Computed values

At the r2SCAN meta-GGA level, Na4PuO4(OH)3·2H2O [P-1] shows a stiffness coefficient c45 of 0.4 GPa, a stiffness coefficient c46 of 0.2 GPa and a stiffness coefficient c56 of -3.4 GPa.

At the r²SCAN+rVV10 level, As1 Bi1 Ga2 [P-4m2] shows a reflectance trough wavelength of 560 nm and a reflectance R(λ_dip) of 40 %.

According to r²SCAN shifted to the HSE06 gap, Li3 Sc3 Se8 U1 [R-3m] has a static refractive index n(0) of 2.57, a high-frequency relative permittivity of 6.62, a refractive index at 589 nm of 2.28, a Δn (long-wavelength limit) of 0.308, a birefringence Δn at 589 nm of 1.211 and a direct absorption onset at α = 1 μm⁻¹ of 1.84 eV.

According to r²SCAN+rVV10, Hg2 S2 Zr1 [P-3m1] has a formation energy per atom of -1.04 eV per atom.

At the r2SCAN meta-GGA level, Ba6PtCuAu2 [R3] shows a stiffness coefficient c11 of 31.0 GPa, a stiffness coefficient c12 of 14.9 GPa, a stiffness coefficient c13 of 16.2 GPa, a stiffness coefficient c33 of 33.1 GPa, a stiffness coefficient c44 of 11.2 GPa and a stiffness coefficient c14 of -0.9 GPa.

At the r²SCAN+U level, La1 O8 Sr3 V2 [Amm2] shows a formation energy per atom of -3.13 eV per atom.

According to r2SCAN meta-GGA, Ta1 Zn2 [P63/mmc] has an interband contribution to ε2 at 3 eV of 12 and an interband contribution to ε2 at 5 eV of 9.3.

According to r2SCAN meta-GGA, B1 Ga1 O4 Sr1 [Pccn] has a formation energy per atom of -2.70 eV per atom.

At the r2SCAN meta-GGA level, Pt1 Sn2 [Pnnm] shows a Pt 5d PDOS at EF (states/eV/Pt atom) of 0.18, a Sn 5s PDOS at EF (states/eV/Sn atom) of 0.066 and a Sn 5p PDOS at EF (states/eV/Sn atom) of 0.53.

At the r²SCAN+rVV10 level, C14H14AgN5O2 [P2/c] shows an electron effective mass of 5.50 m_0.

At the r2SCAN meta-GGA level, LaNi3PtB [P6/mmm] shows a La 5d PDOS per atom integrated over occupied states of 2.3, a barycentre of the filled part of the La 5d band referenced to the Fermi energy of -3.35 eV, a La 4f PDOS per atom integrated over occupied states of 0.3, a barycentre of the filled part of the La 4f band referenced to the Fermi energy of -2.36 eV, a Ni 3d PDOS per atom integrated over occupied states of 8.8 and a barycentre of the filled part of the Ni 3d band referenced to the Fermi energy of -2.23 eV.

At the r2SCAN meta-GGA level, Ru-99 Moessbauer spectrometry of Cu1 Mg1 Ru2 Y4 [R-3m] shows a Ru Mössbauer isomer shift with respect to ruthenium metal of 0.04 mm/s, an e²qQ for Ru of -0.05 mm/s, a main component Vzz of the EFG tensor at Ru of -0.64 ×10²¹ V/m² and an EFG asymmetry (Ru) of 0.00.

At the r²SCAN+rVV10 level, Cs1 Np3 Rb2 S8 [R3m] shows an electron effective mass of 6.00 m_0.

At the r²SCAN shifted to the HSE06 gap + SOC level, Bi1 Cl3 K1 N1 O3 [P21/c] shows a static refractive index n(0) of 1.88, a high-frequency relative permittivity of 3.55, a refractive index at 589 nm of 1.94, a Δn (long-wavelength limit) of 0.062, a birefringence Δn at 589 nm of 0.069 and a reciprocal dispersive power of 21.

According to r2SCAN meta-GGA, Ba1 F1 Sb1 Zn1 [P4/nmm] has a density of states at the Fermi level of 0.067 per eV per atom.

According to r²SCAN+rVV10, Pt2 Te3 [R-3m] has a G of 36.3 GPa, a Young modulus of 91.6 GPa, a Poisson's ratio of 0.26, a mass density of 10.7 g/cc, a bulk modulus of 53.4 GPa and an AU of 2.2.

At the r2SCAN meta-GGA level, Br1 Co2 Gd2 [P-6m2] shows a density of states at the Fermi level of 1.09 per eV per atom.

At the r2SCAN meta-GGA level, Al4 Ni15 Ti1 [P4/mmm] shows a Ti atomic magnetic moment μ(Ti) of -0.10 Bohr magnetons.

At the r2SCAN meta-GGA level, Y6RuCu5 [Cmmm] shows a CIELAB lightness L* of 73, a CIE 1976 a* coordinate of 1, a yellowness (b*) of 4 and a CIELAB chroma C* of 4.

According to r²SCAN+rVV10 shifted to the HSE06 gap, C8H5F [P21] has a direct absorption onset at α = 1 μm⁻¹ of 4.59 eV, a theoretical absorption onset relative to the band gap of 0.07 eV, a direct absorption onset at α = 10 μm⁻¹ of 4.63 eV, an optical absorption coefficient for vertical transitions at a wavelength of 589 nm of 0.00 per μm and a photovoltaic efficiency limit of a 0.5 μm film from direct optical transitions of 0.0 %.

At the HSE06 hybrid DFT level, Br8 Ce1 [C2/c] shows a theoretical min. direct gap of 1.58 eV and a theoretical band gap including spin-orbit coupling of 1.49 eV.

At the r²SCAN+U level, La3 O7 U1 [Cmcm] shows a U atomic magnetic moment μ(U) of 0.88 Bohr magnetons.

At the r²SCAN + SOC level, O6 Sn1 Sr2 Ti1 [Fm-3m] shows a valence-band spin-orbit splitting ΔSO of 0.018 eV, a spin splitting ΔEVB of 0.00 meV, a valence-band spin-splitting coefficient α of 0.00 eV Å, a conduction-band spin splitting of 0.00 meV and a conduction-band spin-splitting coefficient α of 0.00 eV Å.

At the r2SCAN meta-GGA level, Fr2RaP2O6 [R-3m] shows an electron density-of-states effective mass of 0.48 m_0, an electron effective density of states (Nc) at 300 K of 8.4e+18 cm⁻³, an energy separation to the next conduction band of 1.28 eV, a hole effective mass of 1.8 m_0, a hole density-of-states effective mass of 3.4 m_0 and a valence-band effective DOS at 300 K of 1.6e+20 cm⁻³.